DFT results

1. orthorhombic iron rhodium germanide Fe₂Rh₃Ge₃ (Pbam, No. 55): PBE largest spin moment on one atom 1.820 μB
2. tetragonal Li₄AsH (I4₁/a, No. 88), -2.25% uniaxial strain along [001]: r2SCAN+D3(BJ)-ATM volume 15 Å³ per atom